- CaZrTcH6 (space group F-43m): DFT-PBEsol ρ_calc 4.87 g/cc, DOS(EF) 0.43 per eV per atom
- Tl2Ni2Te3 (space group I4/mmm): r2SCAN+rVV10 ρ_calc 8.39 g/cc, E_compound − E_competing phases 61 meV atom⁻¹, cohesion energy 3.35 eV per atom, DOS(EF) 0.53 per eV per atom
- NaVO2(OH)2 (space group C2): DFT (r2SCAN) ρ_calc 2.50 g/cc, cohesion energy 4.61 eV per atom
- Cd3PI3 (space group Pm): r2SCAN+rVV10 ρ_calc 5.02 g/cc, E_compound − E_competing phases 12 meV atom⁻¹, cohesion energy 2.20 eV per atom